| Crystal | Space group | Case | Method | Remark | Result |
|---|---|---|---|---|---|
| tetragonal NiAgCu2 | P4/mmm, No. 123 | neutral Cu vacancy, supercell of 32 atoms | HSE | - | density of states N(E) averaged over approximately E_F ± 0.4 eV 0.320 states/eV per atom |
| tetragonal ZrNi2Si2 | I4/mmm, No. 139 | substitutional Li impurity at the Ni site, on 1 of 10 sublattice sites | N12 | - | density of states N(E) averaged over approximately E_F ± 0.4 eV 0.512 states/eV per atom |
| tetragonal Fe3AlSi2 | P4/mmm, No. 123 | substitutional Co impurity at the Fe site (next to 4 Al, 6 Fe and 4 Si), on 1 of 12 sublattice sites | HSE | - | density of states N(E) averaged over approximately E_F ± 0.4 eV 0.156 states/eV per atom |
| tetragonal Mo7Ag | P4/mmm, No. 123 | neutral Ag vacancy, supercell of 32 atoms | HSE12s | - | density of states N(E) averaged over approximately E_F ± 0.4 eV 0.698 states/eV per atom |
| tetragonal Ca2Au4Ga3Sn | P-4m2, No. 115 | neutral Ca vacancy, supercell of 30 atoms | HSEsol | - | density of states N(E) averaged over approximately E_F ± 0.4 eV 0.331 states/eV per atom |
| Y4GeBiSe2 | P2/m | neutral Se interstitial, 32-atom cell | r2SCAN+rVV10 | - | density of states N(E) averaged over approximately E_F ± 0.4 eV 0.259 states/eV per atom |
| hexagonal aluminium diboride (AlB2) | P6/mmm, No. 191 | - | r²SCAN | - | density of states N(E) averaged over approximately E_F ± 0.4 eV 0.100 states/eV per atom |
| rhombohedral Ca2SnBiO6 | R3, No. 146 | - | AM05 | - | density of states N(E) averaged over approximately E_F ± 0.4 eV 0.218 states/eV per atom |
| Sc3Pt2Ag3 | P31m | - | MS1 | - | density of states N(E) averaged over approximately E_F ± 0.4 eV 0.551 states/eV per atom |
| orthorhombic Ba2Pt3PdGa4 | C222, No. 21 | substitutional Li impurity at the Ga site (site 2 of 3), on 1 of 12 sublattice sites | HSE | - | density of states N(E) averaged over approximately E_F ± 0.4 eV 0.414 states/eV per atom |
| L21 MgNi2Sb | - | substitutional Ag impurity at the Ni site, on 1 of 16 sublattice sites | r²SCAN | - | density of states N(E) averaged over approximately E_F ± 0.4 eV 0.429 states/eV per atom |
| HfFe4Pt | F-43m | V substituting for Hf, 1 in 4 | GGA-PBEsol | doubtful | density of states N(E) averaged over approximately E_F ± 0.4 eV 0.992 states/eV per atom; spin polarisation in the vicinity of the Fermi level -16.40 %; total magnetic moment per cell 28.91 μB; maximum local spin moment 1.988 μB |